Calculated properties

ZrPtIn (F-43m)
functional: PET-OMat-S (machine-learned potential)
lowest ω_opt(Γ) (< 0 if imaginary): 129.5 cm-1

PdNiP, (100) film, about 14 Å thick (on the ordered crystal's own axes)
functional: DFT (PBEsol)
electron work function: 5.1 eV

Ta2WN3 (P3), Sb substituting for W, 1 in 6
functional: r2SCAN-L
remark: doubtful: it includes the strain energy of another functional's geometry
substitution energy E_sub: 3.0 eV

Ruddlesden-Popper barium orthostannate (I4/mmm), Se_O (next to 2 Sn), substituted fraction x = 1/20
functional: HSE06 hybrid DFT
cell length c: 13.23 angstrom
average bond length at the dopant site (2 nearest neighbors): 2.498 angstrom
relative change in volume per atom: 5.847 %

Cd2Zn2S3Se (Fmm2), Cl substituting for S (site 2 of 2), 1 in 12
functional: HSE06 hybrid DFT
remark: doubtful: it includes the strain energy of another functional's geometry
substitution energy E_sub: 1.3 eV

Cr4Ga(110) (I4/m), 9.0 Å thin film
functional: HSE06 hybrid DFT
electron work function: 3.9 eV

Cd6SeTe5 (R3), Cu_Cd (site 4 of 4), substituted fraction x = 1/12
functional: DFT-LDA
remark: doubtful
net spin magnetization integrated over the cell: 0.002 μ_B
maximum spin magnetic moment on a single atom: 0.000 μ_B

Sc3Se(001) (Cmcm), 4.2 Å thin film
functional: DFT-LDA
electron work function: 3.2 eV

AgCu4 (I4/mmm), Au_Cu (next to 12 Cu), substituted fraction x = 1/20
functional: r2SCAN meta-GGA
mean density of states in a window of roughly ±0.4 eV centred on E_F: 0.268 states/eV per atom

Hg3SeTe2(100) (I-4m2), 9.1 Å thin film
functional: DFT (PBEsol)
CBM depth below vacuum: 4.5 eV

Ge2Si3 (I-4m2)
functional: r2SCAN meta-GGA
cell length a: 3.912 angstrom
cell length c: 27.64 angstrom

Ca4S3(11-20) (R-3m), 9.9 Å thin film
functional: HSEsol
electron work function: 2.4 eV

Ca4AuGa3 (Pmm2)
functional: HSE06 hybrid DFT
mean density of states in a window of roughly ±0.4 eV centred on E_F: 0.520 states/eV per atom

AgNiS2(11-20) (P63/mmc), 8.3 Å thin film
functional: HSE06 hybrid DFT
remark: doubtful: it includes the strain energy of another functional's geometry
γ_surf: 0.3 J m⁻²

Ca7In3O2 (Cmmm), neutral V_In (next to 10 Ca and 2 In), vs. pure elements, 24 atoms/cell
functional: TM
remark: doubtful: it includes the strain energy of another functional's geometry
defect formation enthalpy ΔH_f: 2.4 eV

Mo4SeTe7 (Cm)
functional: r2SCAN+rVV10
cell length a: 28.84 angstrom
unit cell dimension b: 3.511 angstrom
cell length c: 6.080 angstrom